| crystal | space group | functional | result |
|---|---|---|---|
| La4Co3RuSi4 | P-4m2 | r2SCAN meta-GGA | average Bader volume of La 26.1 Å^3; average Bader volume of Co 13.7 Å^3; average Bader volume of Ru 18.7 Å^3; average Bader volume of Si 20.5 Å^3 |
| LaPd4S2 | P42/mnm | r2SCAN meta-GGA | average Bader volume of La 20.6 Å^3; average Bader volume of Pd 16.2 Å^3; average Bader volume of S 17.1 Å^3 |
| YAg3S3 | R-3 | r2SCAN meta-GGA | average Bader volume of Ag 19.8 Å^3; average Bader volume of Y 14.4 Å^3; average Bader volume of S 25.5 Å^3 |
| Na3GaCr2O6 | C2/m | r2SCAN+U | average Bader volume of Na 7.5 Å^3; average Bader volume of Ga 7.1 Å^3; average Bader volume of Cr 7.8 Å^3; average Bader volume of O 12.8 Å^3 |
| LaCe2CuN4 | Cmcm | r2SCAN meta-GGA | average Bader volume of La 19.9 Å^3; average Bader volume of Ce 16.2 Å^3; average Bader volume of Cu 11.1 Å^3; average Bader volume of N 14.2 Å^3 |
| Y3RuAg | C2/m | r2SCAN meta-GGA | average Bader volume of Y 18.8 Å^3; average Bader volume of Ru 32.6 Å^3; average Bader volume of Ag 33.8 Å^3 |
| In4GaBi | P4/mmm | r2SCAN meta-GGA | average Bader volume of In 25.6 Å^3; average Bader volume of Ga 22.8 Å^3; average Bader volume of Bi 31.8 Å^3 |
| CaMg14TiO16 | Pmmm | r2SCAN+U | average Bader volume of Ca 9.6 Å^3; average Bader volume of Mg 4.6 Å^3; average Bader volume of Ti 9.5 Å^3; average Bader volume of O 14.3 Å^3 |
| Ag2NiNpO6 | R-3 | r2SCAN+U | average Bader volume of Ag 16.0 Å^3; average Bader volume of Ni 8.3 Å^3; average Bader volume of Np 12.8 Å^3; average Bader volume of O 11.4 Å^3 |
| WCoPt2 | I4/mmm | r2SCAN meta-GGA | average Bader volume of W 13.3 Å^3; average Bader volume of Co 10.4 Å^3; average Bader volume of Pt 16.6 Å^3 |
| HfTiCSb | P-3m1 | r2SCAN meta-GGA | average Bader volume of Hf 13.2 Å^3; average Bader volume of Ti 9.9 Å^3; average Bader volume of C 14.5 Å^3; average Bader volume of Sb 26.9 Å^3 |
| Sc4InSbO | Cmcm | r2SCAN meta-GGA | average Bader volume of Sc 12.6 Å^3; average Bader volume of In 39.0 Å^3; average Bader volume of Sb 39.5 Å^3; average Bader volume of O 12.4 Å^3 |
| Mg3Sc2TaN6 | C2/m | r2SCAN meta-GGA | average Bader volume of Mg 4.8 Å^3; average Bader volume of Sc 8.3 Å^3; average Bader volume of Ta 9.7 Å^3; average Bader volume of N 14.8 Å^3 |
| MnSbSe4 | C2/m | r2SCAN+rVV10 | average Bader volume of Mn 10.5 Å^3; average Bader volume of Sb 19.1 Å^3; average Bader volume of Se 28.5 Å^3 |
| Fr2K4Zn2O5 | C2/m | r2SCAN meta-GGA | average Bader volume of Fr 39.0 Å^3; average Bader volume of K 19.7 Å^3; average Bader volume of Zn 14.4 Å^3; average Bader volume of O 18.6 Å^3 |
| Zr3Ir2CuAl3 | P-62m | r2SCAN meta-GGA | average Bader volume of Zr 13.6 Å^3; average Bader volume of Ir 28.8 Å^3; average Bader volume of Cu 24.2 Å^3; average Bader volume of Al 10.4 Å^3 |
| BaMnSn2Br8 | P-1 | r2SCAN+U+rVV10 | average Bader volume of Ba 28.5 Å^3; average Bader volume of Mn 12.4 Å^3; average Bader volume of Sn 25.3 Å^3; average Bader volume of Br 35.4 Å^3 |
| Zr2Cu | I4/mmm | r2SCAN meta-GGA | average Bader volume of Zr 18.5 Å^3; average Bader volume of Cu 19.8 Å^3 |
| CrFe4Ir | F-43m | r2SCAN meta-GGA | average Bader volume of Cr 11.1 Å^3; average Bader volume of Fe 11.1 Å^3; average Bader volume of Ir 20.2 Å^3 |
| C14H14Cl2HgN2O | P-1 | r2SCAN+rVV10 | average Bader volume of N 13.1 Å^3; average Bader volume of H 6.4 Å^3; average Bader volume of Hg 23.3 Å^3; average Bader volume of C 10.0 Å^3; average Bader volume of O 14.5 Å^3; average Bader volume of Cl 33.0 Å^3 |
| La3MgAl2O9 | P-3m1 | r2SCAN meta-GGA | average Bader volume of La 17.1 Å^3; average Bader volume of Mg 4.0 Å^3; average Bader volume of Al 3.0 Å^3; average Bader volume of O 11.9 Å^3 |
| GeS | Fddd | r2SCAN meta-GGA | average Bader volume of Ge 18.6 Å^3; average Bader volume of S 24.4 Å^3 |
| C24H36N2O4S2 | P-1 | r2SCAN+rVV10 | average Bader volume of C 9.7 Å^3; average Bader volume of H 6.7 Å^3; average Bader volume of O 17.7 Å^3; average Bader volume of N 10.8 Å^3; average Bader volume of S 5.5 Å^3 |
| CaCuAl3 | Pnma | r2SCAN meta-GGA | average Bader volume of Ca 14.4 Å^3; average Bader volume of Cu 26.3 Å^3; average Bader volume of Al 17.0 Å^3 |
| ScFeC2 | P4/nmm | r2SCAN meta-GGA | average Bader volume of Sc 9.3 Å^3; average Bader volume of Fe 10.3 Å^3; average Bader volume of C 10.9 Å^3 |
| La3Mg7Zn4 | C2/m | r2SCAN meta-GGA | average Bader volume of La 27.3 Å^3; average Bader volume of Mg 12.5 Å^3; average Bader volume of Zn 40.6 Å^3 |
| Y3CoSi2 | Pnma | r2SCAN meta-GGA | average Bader volume of Y 17.2 Å^3; average Bader volume of Co 19.6 Å^3; average Bader volume of Si 30.1 Å^3 |
| YMgAlSe4 | Imma | r2SCAN+rVV10 | average Bader volume of Y 14.7 Å^3; average Bader volume of Mg 6.1 Å^3; average Bader volume of Al 6.7 Å^3; average Bader volume of Se 36.2 Å^3 |
| CuMnTe4 | P21/c | r2SCAN+rVV10 | average Bader volume of Cu 14.0 Å^3; average Bader volume of Mn 13.6 Å^3; average Bader volume of Te 31.2 Å^3 |
| SrYCoO4 | P1 | r2SCAN+U | average Bader volume of Sr 15.0 Å^3; average Bader volume of Y 12.7 Å^3; average Bader volume of Co 7.0 Å^3; average Bader volume of O 12.1 Å^3 |
| AgPdP2O7 | C2 | r2SCAN meta-GGA | average Bader volume of Ag 16.6 Å^3; average Bader volume of Pd 14.2 Å^3; average Bader volume of P 2.9 Å^3; average Bader volume of O 13.7 Å^3 |
| PdAuZn4 | C2/m | r2SCAN meta-GGA | average Bader volume of Pd 18.3 Å^3; average Bader volume of Au 21.3 Å^3; average Bader volume of Zn 13.5 Å^3 |